With rev-vdW-DF2, we obtain for the band of the skeletal bend at N bonded to two C and Si (mixed with the skeletal bend at Si bonded to two C, N and O; one mode per cell) at the reacting site after the step O-H* + SiMe3(NEt2) → O-SiMe2(NEt2)* + CH4 on amorphous SiO2 surface carrying 4.1 × 10¹⁴ OH/cm² (1.5 nm² surface cell) (remark: such values missed their lab check in r2SCAN+rVV10; one small patch, and a learned potential made the glass; the product may have lower forms) a harmonic wavenumber of 518 cm⁻¹.